Simulation summary

Formula & Symmetry & Case & Method & Remark & Screening contribution to the S 2p binding-energy shift with respect to the pristine crystal [eV] \\
\hline
molybdenite (MoS$_{2}$) & P6$_{3}$/mmc & Mo monovacancy adjacent to an interstitial H atom, 2H polytype, at the measured lattice, charge -3, atom: S with 2 Mo at 2.35 to 2.36 Å, 2.5 Å from the defect & r2SCAN ΔSCF & such values missed their lab check, which had only other elements & -0.25 \\